With r2SCAN, we obtain for Be2 Mn1 Si1 (I-4m2) a volumetric mass density of 4.31 g/cm3, a formation energy with respect to competing phases of -44 meV per atom, an E_coh per atom of 4.12 eV per atom and a total DOS at the Fermi energy of 0.16 per eV per atom.
With DD-RSH-CAM with spin-orbit coupling, we obtain for cubic spinel CdIn2O4 a computed bandgap energy of 3.6 eV.
Calculations on the (101) surface of MnSn2 (I4/mcm) with r2SCAN yield a WF of 4.2 eV.
With HSEsol, we obtain for Be1 Cd8 Mg4 Te16 Zn3 (I-4) a computed bandgap energy of 2.2 eV.